DFT results

Compound & Symmetry & Method & Permittivity at 633 nm (ε1) & Permittivity at 633 nm (ε2) \\
\hline
Zr12AuIn3 & P4/mmm & r2SCAN & -6.2 & 20 \\
ScPtSi$_{2}$ & Cmcm & r2SCAN & 1.6 & 15 \\
Mg$_{2}$RhGe & P6$_{3}$/mmc & r2SCAN & -1.0 & 16 \\
YAg6In6 & Immm & r2SCAN & -12 & 29 \\
Y$_{2}$Au$_{6}$Al & P$\bar{3}$m1 & r2SCAN & -18 & 14 \\
In$_{6}$GaBi$_{4}$ & P$\bar{6}$m2 & r2SCAN+rVV10 & -22 & 24 \\
Ni3Pt & P63/mmc & r2SCAN & -16 & 21 \\
Mg$_{2}$MoRh$_{5}$B$_{2}$ & P4/mbm & r2SCAN & 7.4 & 19 \\